Compound, System, Theory, Remark, Result
a Si dangling bond (backed by two Si and one O) near the interface of HfSiO4 on Si(001), "0.7 Å into the Si from interface 1, the upper (001) face of Si against HfSiO4, total charge 0, reaction: Si• + H2O → Si-OH + H", HISS, "one path at one site in one model; the start was held apart, and is no minimum; the released atom ends up bonded, not free; more than one step, with one saddle converged; the path dips below its start; not checked against measurements", forward barrier height 0.28 eV
missing oxygen atom near the interface of o-HfO2(100) on a-SiO2, "1.8 Å into the orthorhombic HfO2 from interface 2, total charge +1, reaction: H in the O vacancy → the vacancy + H on a nearby anion", hybrid DFT (HSE06), one path at one site in one model; not checked against measurements, forward barrier height 2.40 eV; reverse barrier 0.98 eV; EFS − EIS 1.42 eV
N dangling bond (backed by two Si) near the interface of Si3N4 on GaN(1-100), "3.1 Å into the amorphous Si3N4 from interface 1, total charge 0, reaction: N• + H2 → N-H + H", LC-ωPBE, one path at one site in one model; not checked against measurements, forward barrier height 0.28 eV; reverse barrier 0.95 eV; EFS − EIS -0.68 eV
a Ge dangling bond (backed by two Si and one Ge) near the interface of SiO2 on relaxed Si0.25Ge0.75(001), "0.9 Å into the Si0.25Ge0.75 from interface 1, total charge 0, reaction: Ge-H → H in one of that atom's back bonds", RPBE, one path at one site in one model; the same calculation in HSE06 missed its lab check, forward barrier height 1.44 eV
"near-interface Ga dangling bond backed by three N, SiO2 on GaN(1-100)", "0.7 Å into the GaN from interface 2, total charge 0, reaction: Ga• + HF → Ga-F + H", r2SCAN+rVV10, "one path at one site in one model; an end point may not be fully relaxed; more than one step, with one saddle converged; not checked against measurements", forward barrier height 1.36 eV; reverse barrier 0.61 eV
O vacancy in the near-interface region of SiO2 on polar-face 4H-SiC, "5.6 Å into the amorphous SiO2 from interface 2, the C face, (000-1), of 4H-SiC against SiO2, total charge 0, reaction: Si-Si + H2O → Si-OH + H-Si", r2SCAN+rVV10, one path at one site in one model; an end point may not be fully relaxed; not checked against measurements, forward barrier height 1.88 eV; reverse barrier 3.18 eV; EFS − EIS -1.30 eV
germanium dangling bond back-bonded to three germanium atoms near the interface of Al2O3 with Ge(001), "0.6 Å into the Ge from interface 2, the lower (001) face of Ge against Al2O3, total charge -1, reaction: Ge-H + H in a bond of the channel → bare Ge + H2", DFT (r2SCAN), one path at one site in one model; the bonds that change differ from those named; not checked against measurements, forward barrier height 0.54 eV
"dangling bond on an N atom bonded to three Ga, near the HfO2–GaN(0001) interface", "1.2 Å into the GaN from interface 2, the N face, (000-1), of GaN against HfO2, total charge 0, reaction: N• + H2 → N-H + H", r2SCAN+rVV10, "one path at one site in one model; the released atom ends up bonded, not free; not checked against measurements", forward barrier height 0.24 eV
an N vacancy near the interface of Si3N4 on the polar faces of Al0.25Ga0.75N, "5.0 Å into the amorphous Si3N4 from interface 1, the metal face, (0001), of Al0.25Ga0.75N against Si3N4, total charge +1, reaction: among the atoms of the N vacancy + H2, a step that breaks Si-N, Si-N and H-H and forms H-Si, N-Si, Si-H, Si-H and Si-N", hybrid DFT (HSE06), "one path at one site in one model; a more direct path may be much lower; the top is that of the reactants' approach, before the bond breaks; not checked against measurements", forward barrier height 0.51 eV; reverse barrier 3.54 eV
germanium dangling bond back-bonded to three germanium atoms near the interface of GeO2 with Ge(001), "0.9 Å into the Ge from interface 1, total charge 0, reaction: Ge-H + NH3 → Ge-NH2 + H2", RPBE, one path at one site in one model; a route with other bond changes is lower; an end point may not be fully relaxed; not checked against measurements, forward barrier height 1.78 eV; reverse barrier 1.65 eV
missing O atom near the interface of a SiO2 film on Si(001), "0.1 Å into the Si from interface 1, total charge +1, reaction: Si-H-Si → Si-Si + H on a nearby anion", hybrid DFT (HSE06), "one path at one site in one model; more than one step, with one saddle converged; not checked against measurements", forward barrier height 1.39 eV
a Si dangling bond (backed by three O) near the interface of nitrided SiO2 on Si0.75Ge0.25(110) strained to Si, "6.1 Å into the amorphous SiO2 from interface 1, total charge +1, reaction: Si-H + H on an anion → bare Si + H2", hybrid DFT (HSE06), one path at one site in one model; this method missed its lab check, forward barrier height 0.56 eV; reverse barrier 0.15 eV; EFS − EIS 0.40 eV
silicon dangling bond back-bonded to three silicon atoms near the interface of HfO2 with Si(001), "0.7 Å into the Si from interface 2, the lower (001) face of Si against HfO2, total charge 0, reaction: Si• + HF → Si-F + H", hybrid DFT (HSE06), "one path at one site in one model; the released atom ends up bonded, not free; more than one step, with one saddle converged; the reactants have a lower arrangement; a carrier stays in the bands, so the reacting atoms have another charge; not checked against measurements", forward barrier height 0.23 eV
"dangling bond on an N atom bonded to three Ga, near the Al2SiO5–GaN(0001) interface", "1.1 Å into the GaN from interface 2, the N face, (000-1), of GaN against Al2SiO5, total charge +1, reaction: among the atoms of N-H + H on an anion, a step that breaks N-H and O-H and forms N-H and O-H", DFT (r2SCAN), one path at one site in one model; a more direct path may be much lower; the reactants have a lower arrangement; not checked against measurements, forward barrier height 1.74 eV
Si dangling bond with back-bonds to two Si and one Ge near the interface between the HfO2/SiO2 bilayer and Si0.5Ge0.5(001) pseudomorphic to Si, "0.6 Å into the Si0.5Ge0.5 from interface 4, the lower (001) face of Si0.5Ge0.5 against SiO2, total charge +1, reaction: Si-H + H on an anion → bare Si + H2", DFT (r2SCAN), one path at one site in one model; the reactants have a lower arrangement; the same calculation in HSE06 missed its lab check, forward barrier height 1.09 eV
regular Si-Si bond near the SiO2/Si0.5Ge0.5(001) interface with Si0.5Ge0.5 strained to Si, "1.6 Å into the Si0.5Ge0.5 from interface 1, total charge 0, reaction: Si-Si + HCl → Si-Cl + H-Si", DFT (r2SCAN), "one path at one site in one model; more than one step, with one saddle converged; not checked against measurements", forward barrier height 1.34 eV; reverse barrier 0.83 eV